Calculated properties

W₂Rb₃Cl₉ (space group P6₃/mmc), (101̄0)-oriented surface, terminated by half a layer of RbCl, with 2 Cl beneath
functional: r2SCAN+U+rVV10
sphere-integrated magnetic moment of the topmost tungsten atoms: 1.76 Bohr magnetons